TiNbN2 (R-3m) by DFT-r2SCAN → volume per atom 10 Å³ per atom
La2Rh4FeP3 (P-4m2) by DFT-PBEsol → volume per atom 16 Å³ per atom
Zn4Sn4Te3Se5 (#35), Cmm2 atomic arrangement with 25% mixed pairs by rev-vdW-DF2 (remark: doubtful: a label or description may not fit the structure that was computed) → energy difference ΔE with respect to the Cmm2 arrangement having 58% dissimilar-atom pairs 4.731 meV/atom
Ni5Os4 (#139) by PET-OMat-S (machine-learned potential) → incompressibility 265 GPa
Sc5SbBi4 (#87) by DFT-PBEsol → N(E) within ~0.2 eV of EF 0.204 states/eV per atom
Zn3Au2Ni3 (#115) by revTPSS → volume per atom 13 Å³ per atom
MgZn5Te6 (P3m1) by DFT-r2SCAN → lattice parameter a 4.348 Å, cell length c 21.57 Å, crystal density 5.251 g/cc, ⟨dNN⟩ 2.660 Å
MoWSe4 (#6) by r2SCAN+D3(BJ) → energy difference ΔE with respect to the P-6m2 arrangement having 0% dissimilar-atom pairs -1.911 meV/atom
AlAgGeS4 (#1) by TASK → median ħω of optical transitions 7.066 eV
Ca3BaGe4O12 (#6), (100) plane strained biaxially by -2.4% by LC-ωPBE → theoretical electronic band gap 9.0 eV
GaNaS2 (#122), at the lattice parameters of AgGaS2 by DFT-r2SCAN → me* 0.34 m0
Zr2BiScBa2O9 (#65) by DFT-PBEsol → theoretical direct gap Eg,dir 2.326 eV
Sn2CdS3 (#63) by r2SCAN+rVV10 → volume per atom 23 Å³ per atom
Ni7Fe5 (#65) by DFT-PBEsol → longitudinal wave velocity of the polycrystalline aggregate 6.089 km/s, transverse wave speed cT in a polycrystalline solid 3.161 km/s, elastic-constant Debye temperature TD 477.8 K
AuSr2LiO4 (#123), (001) plane strained biaxially by +2% by DFT-r2SCAN → reciprocal of the direction-averaged inverse hole effective mass 1.378 m0, strain energy per atom 9.205 meV/atom, avg. in-plane stress (+ = tension) 5.302 GPa
CH3N3O2Se (#2), (010) plane strained biaxially by -0.8% by HSE06+D3 → first-shell C bond distance (max.) 1.089 Å